orthorhombic Al2GaNiRh2Ti3 (Amm2), Nb incorporated on the Ti sublattice (site 1 of 2), 16.7% Nb substitution; DFT-LDA; electronic density of states near the Fermi level (within about 0.4 eV) 0.593 states/eV per atom